[TASK] substitutional In on an Hf site near the amorphous HfO2/amorphous In2O3 interface, 5.4 Å deep in the a-HfO2 layer measured from interface 1, bonded to 7 O (remark: one site in one model; one charge is only metastable; the same calculation in HSE06 missed its lab check): (0/-1) charge transition level above the VBM of amorphous In2O3 = -0.08 eV